DFT results

compound; space group; system; theory; remark; result
PbPtTe; P213; -; r2SCAN+rVV10; -; net magnetic moment μ 0.00 μ_B/atom
SrSb4O11; P6322; (10-11) surface; r²SCAN; may be polar; surface energy 1.37 J m⁻²
Fe₂Al₉; P2₁/c; -; r²SCAN; -; ΔEf -0.14 eV atom⁻¹
RhSi (rhodium monosilicide); Pnma; -; r²SCAN; -; net magnetic moment μ 0.00 μ_B/atom
Gd₂Cu₂As₃O; P2₁/m; temperature: 300; r²SCAN; -; "τ_4ph⁻¹/τ_tot⁻¹ for heat-carrying modes (r2SCAN-BTE, T = 300 K) 9.6 %; phonon mean free path at 50% cumulative lattice thermal conductivity at 300 K (BTE, r2SCAN) 16.5 nm"
In₂Sn₃S₇; P2₁/m; -; HSE; -; computed direct band gap 1.01 eV
CaMg₅Bi₄; P-3m1; -; HSE; -; computed direct band gap 0.68 eV
AgCuCdSiSe₄; Pc; -; r²SCAN; -; net magnetic moment μ 0.00 μ_B/atom
Sn₃Se₄; R-3m; -; HSE; -; computed bandgap 0.00 eV
ilmenite-type lithium metaarsenate; -; -; r2SCAN with the gap of HSE06, with independent particles; -; "largest principal value of the long-wavelength refractive index n∞ 1.82; single-oscillator energy E0 12.4 eV"
NdMg; Pm-3m; -; r²SCAN; -; r2SCAN electron-phonon resistivity at 300 K in the lowest-resistivity direction 60.71 μΩ cm
V₄O₇ (tetravanadium heptoxide); P-1; (110) facet; r²SCAN; -; surface energy 1.16 J m⁻²